Computed values

the first intermediate in the aqueous cleavage of the Hf-O bond of Hf(OH)3-OTi(OH)3 (a cluster model of doped or mixed HfO2) by HCl (3 further explicit waters, etchant at 1 mol/L, its parts already together, a path on which the metal first binds the new group; at this point: with the bond whole and a new group other than water on the metal) was studied in ωB97M-V/SMD//B3LYP-D4, where its Wiberg bond order (WBO) of the hafnium–oxygen bond to the leaving group equals 0.45. Within ωB97M-V/SMD//B3LYP-D4, the second transition state in the aqueous cleavage of the Hf-O bond of Hf(OH)3-OZr(OH)3 (a cluster model of doped or mixed HfO2) by HCl (3 further explicit waters, etchant at 1 mol/L, its parts already together, a path on which the metal first binds the new group; at this point: Hf-O breaks) is found to have a Wiberg bond order (WBO) of the hafnium–oxygen bond to the leaving group of 0.09. the transition state of the first step in aqueous-phase Hf-O cleavage of the HfO2 model compound HfF3-OHf(OH)3 by HF plus H3O⁺ (3 further explicit waters, etchant at 1 mol/L, its parts already together, a path on which the metal first binds the new group; at this point: Hf-F forms) was studied in ωB97M-V/SMD//B3LYP-D4, where its Wiberg bond order (WBO) of the hafnium–oxygen bond to the leaving group equals 0.49, its intrinsic atomic orbital (IAO) charge on the Hf center equals 1.90 e, its q_IAO(leaving O) equals -0.80 e and its Hf-F Wiberg bond order (forming bond) equals 0.10.